Calculated properties

DFT-r2SCAN gives Nb3PdPt6Au2 (Cm, monoclinic) a formation energy of -0.56 eV/atom.
DFT-r2SCAN predicts that Cu3AsSe3S (Cm) has a formation energy of -0.22 eV/atom.
DFT-HSE06 predicts that ZnBeTe2 (Pna21) has a formation energy of -0.55 eV/atom.
r2SCAN+D4 gives Sb3AsTe2 (P3m1, trigonal) a formation energy of -0.06 eV/atom.
DFT-r2SCAN predicts that Ni6Ru7Al12Te (P-4m2, tetragonal) has a formation energy of -0.67 eV/atom.
DFT-r2SCAN predicts that BaPdSe (I4/mmm, tetragonal) has a formation energy of -1.22 eV/atom.
DFT-r2SCAN predicts that ordered PtGe0.5Si0.5 (P21/m, monoclinic) has a formation energy of -0.58 eV/atom.
r2SCAN+rVV10 gives BaGaAsO (Cmcm, orthorhombic) a formation energy of -1.69 eV/atom.
DFT-r2SCAN predicts that CaFe2As2 (I4/mmm, tetragonal) has a formation energy of -0.58 eV/atom.
DFT-r2SCAN predicts that ScZr3N (Pm-3m, cubic) has a formation energy of -0.77 eV/atom.
DFT-r2SCAN predicts that Nb4ZnC3 (P63/mmc, hexagonal) has a formation energy of -0.58 eV/atom.
DFT-r2SCAN predicts that FeTi3O7 (P-1, triclinic) has a formation energy of -2.96 eV/atom.